According to DFT (r2SCAN), TiSn7O16 [Immm] (at 300 K) has a force from third-order IFCs as % of that from second-order IFCs at classical thermal displacements of 13 and a percent of heat-carrying phonon scattering due to four-phonon processes of 4.